Simulation summary

HSE06 on r2SCAN geometries predicts that an O atom (bonded to 2 In and 1 Ga; 3.64 Å from the defect) at interstitial H (charge -1; as H on metal; nearest metals In at 1.7 Å, Zn at 2.8 Å, In at 3.1 Å, Ga at 3.2 Å and Ga at 3.2 Å) in amorphous multicomponent oxide with In, Ga and Zn cations in a mole ratio of 3:2:1 (remark: such values missed their lab check; a learned potential made the glass; usually not the lowest form at this charge) has a NQCC C_Q for ¹⁷O of 5.96 MHz.
transition-state theory on optB88-vdW//r2SCAN+rVV10 gives MoCl5 adsorbed on a full inhibitor layer of aniline (bound by aniline + OH* → C6H6N* + H2O; 4.2 per nm²), less one molecule per cell, on amorphous HfO2 with 6.7 OH per nm² (1.19 nm² cell, gas at 10 Pa) (remark: not checked against measurements; one patch of a glass that a learned potential made; with estimated vibrations) a log₁₀ of the equilibrium fractional surface coverage of the undissociated molecule at 400 °C, reactions excluded of -3.6.